First-principles data

## titanium nitride (Fm3̄m), under uniaxial compression along [100], all other stress components relaxed
r2SCAN meta-GGA results
remark: past the first instability in r2SCAN
distance between the Ti-N neighbours that the load stretches most (at 26% compressive strain): 2.308 Å
distance between the Ti-N neighbours that the load stretches most (at 28% compressive strain): 2.353 Å
distance between the Ti-N neighbours that the load stretches most (at 30% compressive strain): 2.423 Å